Simulation summary

1. uncovered (111) face of rhodium, surface Rh atom (bonded to 9 Rh, and to C of the adsorbate; 0.1 Å above the adsorbate-free surface's top heavy atom; one of 2 alike) beside intact adsorbed CH2, coverage 1.01 per nm²: PBEsol ΔSCF on r2SCAN+rVV10 geometries (remark: at best metastable, as a reacted form is lower) core-level Rh 3d5/2 binding energy (from the Fermi level, calibrated to one measured line) 307.04 eV, core-level Rh 3d5/2 binding-energy shift (relative to the substrate's own line) -0.17 eV